Relaxed structures from a DFT study of CO2 adsorbed on Al/Ru-terminated RuAl(110)

They can include metastable forms and reference structures, such as a clean host or a free molecule. Learned potentials proposed many of the starting structures, and made any amorphous part.

A slab (Al32CO2Ru32), relaxed in rev-vdW-DF2 with the first 32 atoms held:
67
Lattice="10.3674 0 0 -3.4558 9.7744 0 0 0 22.5" pbc="T T F"
Ru 0.864 1.222 6
Al 3.456 1.222 6
Ru 6.048 1.222 6
Al 8.639 1.222 6
Al 0 3.665 6
Ru 2.592 3.665 6
Al 5.184 3.665 6
Ru 7.776 3.665 6
Ru -0.864 6.109 6
Al 1.728 6.109 6
Ru 4.32 6.109 6
Al 6.912 6.109 6
Al -1.728 8.553 6
Ru 0.864 8.553 6
Al 3.456 8.553 6
Ru 6.048 8.553 6
Al 0 0 8.116
Ru 2.592 0 8.116
Al 5.184 0 8.116
Ru 7.776 0 8.116
Ru -0.864 2.444 8.116
Al 1.728 2.444 8.116
Ru 4.32 2.444 8.116
Al 6.912 2.444 8.116
Al -1.728 4.887 8.116
Ru 0.864 4.887 8.116
Al 3.456 4.887 8.116
Ru 6.048 4.887 8.116
Ru -2.592 7.331 8.116
Al 0 7.331 8.116
Ru 2.592 7.331 8.116
Al 5.184 7.331 8.116
Al 3.495 8.609 10.129
Ru 0.856 1.21 10.197
Al 3.446 1.216 10.189
Ru 6.033 1.236 10.204
Al 8.632 1.211 10.222
Al -0.018 3.641 10.199
Al 5.172 3.679 10.21
Ru 7.767 3.655 10.197
Al 1.72 6.099 10.175
Al 6.91 6.098 10.189
Al -1.712 8.547 10.21
Ru 6.065 8.544 10.204
Ru 2.586 3.682 10.264
Ru -0.847 6.109 10.265
Ru 4.296 6.115 10.267
Ru 0.877 8.533 10.267
Ru 2.603 7.347 12.238
Ru 2.584 0.034 12.298
Al 1.686 2.434 12.325
Ru 4.301 2.415 12.285
Al 6.898 2.428 12.343
Ru 9.478 2.409 12.303
Al 8.643 4.845 12.325
Ru 0.874 4.904 12.253
Ru 6.08 4.891 12.298
Ru 7.754 7.305 12.285
Ru 4.281 9.72 12.304
Al 6.9 9.757 12.343
Al 5.176 0.021 12.351
Al 5.205 7.331 12.352
Al 3.559 4.829 12.583
Al -0.09 7.411 12.583
C 1.799 6.214 13.661
O 2.528 5.229 14.185
O 0.632 6.578 14.188

A slab (Al32CO2Ru32), relaxed in rev-vdW-DF2 with the first 32 atoms held:
67
Lattice="10.3674 0 0 -3.4558 9.7744 0 0 0 22.5" pbc="T T F"
Ru 0.864 1.222 6
Al 3.456 1.222 6
Ru 6.048 1.222 6
Al 8.639 1.222 6
Al 0 3.665 6
Ru 2.592 3.665 6
Al 5.184 3.665 6
Ru 7.776 3.665 6
Ru -0.864 6.109 6
Al 1.728 6.109 6
Ru 4.32 6.109 6
Al 6.912 6.109 6
Al -1.728 8.553 6
Ru 0.864 8.553 6
Al 3.456 8.553 6
Ru 6.048 8.553 6
Al 0 0 8.116
Ru 2.592 0 8.116
Al 5.184 0 8.116
Ru 7.776 0 8.116
Ru -0.864 2.444 8.116
Al 1.728 2.444 8.116
Ru 4.32 2.444 8.116
Al 6.912 2.444 8.116
Al -1.728 4.887 8.116
Ru 0.864 4.887 8.116
Al 3.456 4.887 8.116
Ru 6.048 4.887 8.116
Ru -2.592 7.331 8.116
Al 0 7.331 8.116
Ru 2.592 7.331 8.116
Al 5.184 7.331 8.116
Al 3.416 1.166 10.13
Ru 0.847 1.231 10.204
Al 8.624 1.228 10.21
Al 0.001 3.677 10.189
Al 5.19 3.675 10.175
Ru -0.855 6.12 10.197
Al 1.739 6.096 10.21
Al 6.929 6.134 10.199
Ru 0.878 8.54 10.204
Al -1.72 8.564 10.223
Al 3.466 8.557 10.189
Ru 6.055 8.565 10.197
Ru 6.035 1.241 10.267
Ru 2.614 3.66 10.267
Ru 7.758 3.666 10.264
Ru 4.326 6.093 10.264
Ru 4.309 2.426 12.239
Al 0.012 0.018 12.343
Ru 2.631 0.055 12.304
Ru -0.843 2.471 12.285
Al -1.733 4.93 12.325
Ru 0.83 4.884 12.298
Ru 6.036 4.872 12.253
Al 0.013 7.347 12.343
Al 5.225 7.341 12.325
Ru -2.567 7.366 12.303
Ru 2.61 7.359 12.286
Ru 4.329 9.742 12.298
Al 1.706 2.443 12.351
Al 1.736 9.752 12.351
Al 7.001 2.364 12.585
Al 3.351 4.943 12.582
C 5.11 3.562 13.661
O 6.278 3.201 14.188
O 4.376 4.542 14.187

A slab (Al32CO2Ru32), relaxed in rev-vdW-DF2 with the first 32 atoms held:
67
Lattice="10.3674 0 0 -3.4558 9.7744 0 0 0 22.5" pbc="T T F"
Ru 0.864 1.222 6
Al 3.456 1.222 6
Ru 6.048 1.222 6
Al 8.639 1.222 6
Al 0 3.665 6
Ru 2.592 3.665 6
Al 5.184 3.665 6
Ru 7.776 3.665 6
Ru -0.864 6.109 6
Al 1.728 6.109 6
Ru 4.32 6.109 6
Al 6.912 6.109 6
Al -1.728 8.553 6
Ru 0.864 8.553 6
Al 3.456 8.553 6
Ru 6.048 8.553 6
Al 0 0 8.116
Ru 2.592 0 8.116
Al 5.184 0 8.116
Ru 7.776 0 8.116
Ru -0.864 2.444 8.116
Al 1.728 2.444 8.116
Ru 4.32 2.444 8.116
Al 6.912 2.444 8.116
Al -1.728 4.887 8.116
Ru 0.864 4.887 8.116
Al 3.456 4.887 8.116
Ru 6.048 4.887 8.116
Ru -2.592 7.331 8.116
Al 0 7.331 8.116
Ru 2.592 7.331 8.116
Al 5.184 7.331 8.116
Ru 0.848 1.226 10.244
Al 3.455 1.222 10.205
Ru 6.05 1.223 10.209
Al 8.634 1.229 10.247
Al 0.008 3.682 10.168
Ru 2.591 3.658 10.216
Al 5.171 3.663 10.211
Ru 7.768 3.663 10.21
Ru -0.868 6.117 10.2
Al 1.724 6.103 10.217
Ru 4.311 6.106 10.201
Al 6.901 6.108 10.202
Ru 0.863 8.547 10.206
Al -1.728 8.56 10.206
Al 3.456 8.566 10.221
Ru 6.047 8.562 10.242
Al 5.23 0 12.33
Ru 7.768 0.033 12.341
Ru 4.311 2.433 12.309
Al 6.874 2.465 12.309
Ru 0.837 4.838 12.293
Ru 6.026 4.892 12.294
Al 8.615 4.884 12.326
Ru -2.541 7.279 12.281
Al 0.04 7.295 12.344
Ru 2.604 7.319 12.293
Al 5.187 7.312 12.315
Ru -0.798 9.747 12.295
Al 1.738 2.409 12.352
Ru -0.871 2.483 12.387
Al 3.433 4.883 12.352
Al -3.345 9.699 12.38
O 9.384 0.013 13.939
C 9.273 1.372 14.065
O 9.133 1.971 15.109

A slab (Al32CO2Ru32), relaxed in rev-vdW-DF2 with the first 32 atoms held:
67
Lattice="10.3674 0 0 -3.4558 9.7744 0 0 0 22.5" pbc="T T F"
Ru 0.864 1.222 6
Al 3.456 1.222 6
Ru 6.048 1.222 6
Al 8.639 1.222 6
Al 0 3.665 6
Ru 2.592 3.665 6
Al 5.184 3.665 6
Ru 7.776 3.665 6
Ru -0.864 6.109 6
Al 1.728 6.109 6
Ru 4.32 6.109 6
Al 6.912 6.109 6
Al -1.728 8.553 6
Ru 0.864 8.553 6
Al 3.456 8.553 6
Ru 6.048 8.553 6
Al 0 0 8.116
Ru 2.592 0 8.116
Al 5.184 0 8.116
Ru 7.776 0 8.116
Ru -0.864 2.444 8.116
Al 1.728 2.444 8.116
Ru 4.32 2.444 8.116
Al 6.912 2.444 8.116
Al -1.728 4.887 8.116
Ru 0.864 4.887 8.116
Al 3.456 4.887 8.116
Ru 6.048 4.887 8.116
Ru -2.592 7.331 8.116
Al 0 7.331 8.116
Ru 2.592 7.331 8.116
Al 5.184 7.331 8.116
Ru 0.856 1.218 10.201
Al 3.446 1.221 10.202
Ru 6.045 1.228 10.2
Al 8.636 1.216 10.216
Al 0.001 3.678 10.222
Ru 2.592 3.674 10.242
Al 5.184 3.672 10.206
Ru 7.775 3.659 10.206
Ru -0.86 6.109 10.209
Al 1.724 6.115 10.246
Ru 4.305 6.112 10.244
Al 6.912 6.109 10.205
Al -1.74 8.549 10.211
Ru 0.858 8.549 10.21
Ru 6.047 8.545 10.216
Al 3.465 8.568 10.169
Ru 2.572 0.005 12.293
Ru -0.851 2.429 12.293
Al 1.733 2.424 12.315
Ru 4.372 2.39 12.28
Al 6.952 2.406 12.344
Al -1.68 4.885 12.33
Ru 0.859 4.92 12.342
Ru 6.116 4.859 12.294
Ru 7.768 7.318 12.309
Al -0.036 7.352 12.309
Ru 4.295 9.724 12.292
Al 1.706 9.769 12.326
Al 3.57 4.811 12.381
Al 5.195 7.295 12.352
Ru 2.586 7.367 12.387
Al 6.891 9.768 12.352
O 2.476 4.895 13.94
C 2.365 6.254 14.064
O 2.228 6.856 15.106
